Calculated properties

Q: What does PBEsol + harmonic transition-state theory on rescaled r2SCAN geometries and vibrations give for fluorine hopping between interstitial positions in MoP (molybdenum monophosphide) (space group P-6m2) (along [001], the fastest diffusion direction, p(HF) = p(H2) = 1 bar, assuming a dilute solution and no compound formation) (remark: not checked against measurements)?
A: The log10 permeability in atoms/(m·s) at 100 °C is -64.3, the log10 permeability in atoms/(m·s) at 400 °C is -27.5 and the log10 permeability in atoms/(m·s) at 800 °C is -10.4.

Q: What does r2SCAN ΔSCF on r2SCAN+rVV10 geometries give for an N atom (bonded to 2 C and Ta; one of 3 alike) of intact adsorbed Ta(NtBu)(NEt2)3 on a-Al2O3 (7.2 OH/nm²) (adsorbed at a surface density of 0.45 × 10¹⁴ per cm²) (remark: not checked against measurements; one small patch, and a learned potential made the glass; the surface is metastable, as it has a lower form; at best metastable, as a reacted form is lower)?
A: The ΔEB(N 1s) w.r.t. N bonded to 2 C and Ta in gas-phase Ta(NtBu)(NEt2)3 is -0.65 eV, the initial-state part of the N 1s shift (relative to N bonded to 2 C and Ta in gaseous Ta(NtBu)(NEt2)3) is -0.05 eV and the final-state (screening) part of the N 1s shift (relative to N bonded to 2 C and Ta in gaseous Ta(NtBu)(NEt2)3) is -0.60 eV.

Q: What does PBEsol on r2SCAN geometries give for germanium hopping between interstitial positions in IrSi (iridium monosilicide) (space group Pnma) (cell setting with b < a < c) (remark: not checked against measurements; a lower, disordered structure isn't counted)?
A: The activation energy for migration in the [010] direction is 1.01 eV, the barrier to migration parallel to the (100) plane is 1.52 eV, the 3D migration barrier is 1.64 eV, the solution energy at the highest saddle point, relative to bulk Ge is 3.49 eV, the energy cost of the true interstitial over the most stable form, where it replaces a host atom on its site is 0.58 eV and the activation energy for migration as a true interstitial, with no stop on a host atom's site is 1.24 eV.

Q: What does ωB97M-V//ωB97X-D3(BJ) give for the gas-phase dissociation SnH3(NMe2)⁺ → SnH3 + NMe2⁺ (rearranged) (remark: not checked against measurements)?
A: The dissociation energy at 0 K is 0.81 eV.

Q: What does ωB97M-V/C-PCM//B3LYP-D4 give for Si–H bond scission by F⁻(aq) in the silicon model cluster SiH(SiH3)2–H (no added explicit waters, c(etchant) = 1 mol dm⁻³, via an associative pathway) (remark: this method missed its lab check; no saddle was found, so a constrained structure stands in for it; with so few waters the separated reactants lie too high, so the etchant seems too reactive)?
A: The free energy of the Si–F bond-forming transition state TS1 relative to the isolated reactants at 25 °C is 0.2 kJ/mol.

Task: estimate the HISS result for S on O's site in HfZrO4 (space group Pc) (on the O site with 2 Hf + 1 Zr neighbours at a mean 2.11 Å, net spin 1 μB at charge +3 and 0 μB at charge +2, in a metastable form at charge +2) (remark: one charge is never the lowest (negative U); this method missed its lab check).
Answer: triple donor level (3+/2+) above Ev 1.29 eV and triple donor level (3+/2+) below Ec 5.21 eV

Q: What does ωB97X-D3(BJ) give for gas-phase ligand exchange between SiH2ICH2CH3 and Zn(C2H5)2 to form SiH2(CH2CH3)2 and Zn(C2H5)I?
A: The molar reaction entropy ΔrS at T = 298 K and p = 1 bar is -18.2 J/(mol K) and the ΔZPE of reaction is 3.3 kJ/mol.

Task: estimate the RPBE result for migration of palladium in the plane of the coincidence interface between Cu(111) and the Ti-terminated (111) face of TiN (coincidence-site match of 4:3 surface cells, θ = 30°, TiN strain -2.4%, -2.4%) (remark: the same calculation in r2SCAN missed its lab check; an idealized interface).
Answer: energy penalty for substitutional occupancy by Pd relative to its most stable state there 0.00 eV and E(Pd_Cu + V_Cu pair) − E(most stable Pd state there) 0.88 eV